First-principles data

formula & symmetry & functional & result \\
\hline
Sn$_2$Ni$_4$YCa & P$\bar{6}$m2 & r²SCAN & average partial charge on calcium by Bader partitioning 1.39 e; average partial charge on yttrium by Bader partitioning 1.70 e; average partial charge on nickel by Bader partitioning -0.67 e; average partial charge on tin by Bader partitioning -0.20 e \\
Mg3Ag2Al7 & R-3m & r²SCAN & real part of the relative permittivity at 633 nm -25; ε$_2$ at 633 nm 34 \\
Mn2PtAu6 & C2/m & r²SCAN & E$_f$ -0.24 eV/atom \\
Sr2Cu6As3 & P-62m & r²SCAN & real part of the relative permittivity at 633 nm 7.4; ε$_2$ at 633 nm 13 \\